Simulation summary

orthorhombic CaTi2O5 (Pmmn) | r²SCANh | V/N 12.8 Å³/atom
trigonal Ca4Ta2O9 (P-3c1) | r²SCAN, of the electrons alone, at long wavelengths | optical birefringence 0.031 | refractive index n 1.907
orthorhombic AlVO4 (aluminum orthovanadate) (Cmm2) | r²SCAN+U, an upper bound | potential well depth ΔE of the polar state 45.6 meV per atom | energy barrier for polarization reversal 45.6 meV per atom
orthorhombic CsNiO2 (Cmce) | r²SCAN+U | V/N 21.9 Å³/atom